{"compound": "ZrNbGaC", "space_group": "P-6m2", "system": "P-6m2 order with 0% unlike pairs", "method": "SG4", "remark": "doubtful: it includes the strain energy of another functional's geometry", "heat of formation [eV atom⁻¹]": -0.70}
{"compound": "Ni2RuW5", "space_group": "P-4m2", "method": "DFT-PBEsol", "heat of formation [eV atom⁻¹]": 0.07}
{"compound": "AlCr5", "space_group": "C2/m", "method": "DFT-r2SCAN", "heat of formation [eV atom⁻¹]": 0.17}
{"compound": "In2La2OY2", "space_group": "I4/mmm", "method": "DFT-PBEsol", "heat of formation [eV atom⁻¹]": -1.21}
{"compound": "Ge4SSeSn4Te6", "space_group": "P-1", "method": "LAK", "remark": "doubtful: it includes the strain energy of another functional's geometry", "heat of formation [eV atom⁻¹]": -0.03}
{"compound": "La2AgAs2O", "space_group": "C2/m", "method": "DFT-PBEsol", "heat of formation [eV atom⁻¹]": -1.71}
{"compound": "GeHfTa", "space_group": "I4/mmm", "method": "DFT-r2SCAN", "heat of formation [eV atom⁻¹]": -0.63}
{"compound": "As2HfPb2Zr3", "space_group": "P3m1", "method": "optB88-vdW", "remark": "doubtful: it includes the strain energy of another functional's geometry", "heat of formation [eV atom⁻¹]": -0.58}